{"formula": "bare Co(0001)", "case": "surface Co atom (bonded to H and 9 Co; level with the adsorbate-free surface's top heavy atom; one of 2 alike) beside the adsorbed product of the step NH3 → NH2* + H* (NH3 dissociates at a bond to H), coverage 1.19 per nm²", "xc": "r2SCAN ΔSCF on r2SCAN+rVV10 geometries", "remark": "the product may have lower forms; about the mean of a spin-split line", "ΔEB(Co 2p3/2) relative to the substrate line [eV]": -0.04, "Co 2p3/2 initial-state shift vs. the substrate line [eV]": -0.07, "Co 2p3/2 final-state shift vs. the substrate line [eV]": 0.03}